{"compound": "the reaction 3 NiSi(s) + Si3H8(g) → 3 NiSi2(s) + 4 H2(g)", "method": "rev-vdW-DF2", "remark": "not checked against measurements", "reaction energy (electronic) [eV]": -0.84, "Gibbs free energy of reaction at 200 °C and 1 bar partial pressure of each gas [eV]": -2.31, "Gibbs free energy of reaction at 300 °C and 1 bar partial pressure of each gas [eV]": -2.58, "Gibbs free energy of reaction at 400 °C and 1 bar partial pressure of each gas [eV]": -2.85}
{"compound": "NiSi2(s) formation via Ni(PF3)4(g) + 2 SiH3N(CH3)2(g) → NiSi2(s) + 4 PF3(g) + 2 CH3NCH2(g) + 4 H2(g)", "method": "rev-vdW-DF2", "remark": "this method missed its lab check, putting depositions too far uphill", "reaction energy (electronic) [eV]": 3.44, "Gibbs free energy of reaction at 200 °C and 1 bar partial pressure of each gas [eV]": -1.80, "Gibbs free energy of reaction at 300 °C and 1 bar partial pressure of each gas [eV]": -2.74, "Gibbs free energy of reaction at 400 °C and 1 bar partial pressure of each gas [eV]": -3.68}
{"compound": "reaction MoH2(EtCp)2(g) + 4 H2(g) → Mo(s) + 7 C2H4(g)", "method": "rev-vdW-DF2", "remark": "this method missed its lab check, putting depositions too far uphill", "reaction energy (electronic) [eV]": 2.51, "Gibbs free energy of reaction at 200 °C and 1 bar partial pressure of each gas [eV]": 0.55, "Gibbs free energy of reaction at 300 °C and 1 bar partial pressure of each gas [eV]": 0.05, "Gibbs free energy of reaction at 400 °C and 1 bar partial pressure of each gas [eV]": -0.43}
{"compound": "reaction 4 Al(CH3)3(g) + RhCl3(g) → RhAl(s) + 3 Al(CH3)2Cl(g) + 6 CH3(g)", "method": "optB88-vdW//rev-vdW-DF2", "remark": "this method missed its lab check, putting depositions too far uphill", "reaction energy (electronic) [eV]": 2.37, "Gibbs free energy of reaction at 200 °C and 1 bar partial pressure of each gas [eV]": -0.49, "Gibbs free energy of reaction at 300 °C and 1 bar partial pressure of each gas [eV]": -0.99, "Gibbs free energy of reaction at 400 °C and 1 bar partial pressure of each gas [eV]": -1.48}
{"compound": "reaction 3 Ir(acac)(CO)2(g) + 10 SiH3Cl(g) → Ir3Si5(s) + 3 CH3C(O)CHCCH2(g) + 5 SiCl2(g) + 3/2 CO2(g) + 9/2 CO(g) + 15 H2(g) + 3/2 H2O(g)", "system": "acac: acetylacetonate", "method": "r2SCAN+rVV10//rev-vdW-DF2", "remark": "this method missed its lab check, putting depositions too far uphill", "reaction energy (electronic) [eV]": 10.81, "Gibbs free energy of reaction at 200 °C and 1 bar partial pressure of each gas [eV]": -1.52, "Gibbs free energy of reaction at 300 °C and 1 bar partial pressure of each gas [eV]": -3.80, "Gibbs free energy of reaction at 400 °C and 1 bar partial pressure of each gas [eV]": -6.10}
{"compound": "reaction Ru(acac)3(g) + 3/2 CH3CH2OH(g) → Ru(s) + 3/2 CH3CHO(g) + 6 C2H4(g) + 3 CO2(g)", "system": "acac: acetylacetonate", "method": "RPBE//rev-vdW-DF2", "remark": "this method missed its lab check, putting depositions too far uphill", "reaction energy (electronic) [eV]": 1.80, "Gibbs free energy of reaction at 200 °C and 1 bar partial pressure of each gas [eV]": -4.83, "Gibbs free energy of reaction at 300 °C and 1 bar partial pressure of each gas [eV]": -6.07, "Gibbs free energy of reaction at 400 °C and 1 bar partial pressure of each gas [eV]": -7.30}
{"compound": "the reaction Ir(CH2CHCHCH2)Cp(g) + 7/2 H2(g) → Ir(s) + 9/2 C2H4(g)", "method": "RPBE//rev-vdW-DF2", "remark": "this method missed its lab check, putting depositions too far uphill", "reaction energy (electronic) [eV]": -1.30, "Gibbs free energy of reaction at 200 °C and 1 bar partial pressure of each gas [eV]": -1.54, "Gibbs free energy of reaction at 300 °C and 1 bar partial pressure of each gas [eV]": -1.69, "Gibbs free energy of reaction at 400 °C and 1 bar partial pressure of each gas [eV]": -1.81}
{"compound": "the reaction Ir(cod)Cp(g) → Ir(s) + 35/4 C(s) + 17/4 CH4(g)", "system": "cod: 1,5-cyclooctadiene", "method": "RPBE//rev-vdW-DF2", "remark": "this method missed its lab check, putting depositions too far uphill", "reaction energy (electronic) [eV]": -4.98, "Gibbs free energy of reaction at 200 °C and 1 bar partial pressure of each gas [eV]": -7.28, "Gibbs free energy of reaction at 300 °C and 1 bar partial pressure of each gas [eV]": -7.71, "Gibbs free energy of reaction at 400 °C and 1 bar partial pressure of each gas [eV]": -8.12}
{"compound": "the reaction Mo(C6H6)2(g) + 4 Si2Cl6(g) → MoSi2(s) + 2 C6H6(g) + 6 SiCl4(g)", "method": "r2SCAN+rVV10//rev-vdW-DF2", "remark": "this method missed its lab check, putting depositions too far uphill", "reaction energy (electronic) [eV]": -3.59, "Gibbs free energy of reaction at 200 °C and 1 bar partial pressure of each gas [eV]": -5.38, "Gibbs free energy of reaction at 300 °C and 1 bar partial pressure of each gas [eV]": -5.72, "Gibbs free energy of reaction at 400 °C and 1 bar partial pressure of each gas [eV]": -6.05}
{"compound": "reaction 55 TiAl(s) + Ti(N(CH3)2)3Cp(g) → 55/2 TiAl2(s) + 3 Ti2N(s) + 23/2 TiH2(s) + 11 TiC(s)", "method": "rev-vdW-DF2", "remark": "this method missed its lab check, putting depositions too far uphill", "reaction energy (electronic) [eV]": -38.17, "Gibbs free energy of reaction at 200 °C and 1 bar partial pressure of each gas [eV]": -36.64, "Gibbs free energy of reaction at 300 °C and 1 bar partial pressure of each gas [eV]": -35.91, "Gibbs free energy of reaction at 400 °C and 1 bar partial pressure of each gas [eV]": -35.22}
{"compound": "reaction 13/6 TaSi2(s) + Ta(CH3O)5(g) → 5/2 SiO2(s) + 11/6 SiC(s) + 19/6 TaC(s) + 15/2 H2(g)", "method": "r2SCAN+rVV10//rev-vdW-DF2", "remark": "this method missed its lab check, putting depositions too far uphill", "reaction energy (electronic) [eV]": -9.65, "Gibbs free energy of reaction at 200 °C and 1 bar partial pressure of each gas [eV]": -13.92, "Gibbs free energy of reaction at 300 °C and 1 bar partial pressure of each gas [eV]": -14.48, "Gibbs free energy of reaction at 400 °C and 1 bar partial pressure of each gas [eV]": -15.05}
{"compound": "reaction 5 IrSi(s) + Ir(acac)3(g) → 2 Ir3Si(s) + 3 SiO2(s) + 39/4 C(s) + 21/4 CH4(g)", "system": "acac: acetylacetonate", "method": "RPBE//rev-vdW-DF2", "remark": "this method missed its lab check, putting depositions too far uphill", "reaction energy (electronic) [eV]": -13.31, "Gibbs free energy of reaction at 200 °C and 1 bar partial pressure of each gas [eV]": -15.44, "Gibbs free energy of reaction at 300 °C and 1 bar partial pressure of each gas [eV]": -15.81, "Gibbs free energy of reaction at 400 °C and 1 bar partial pressure of each gas [eV]": -16.16}